With r²SCAN+rVV10, we obtain for ScTe (P4/nmm) an interband ε2 (3 eV) of 6.2 and an interband ε2 (5 eV) of 11.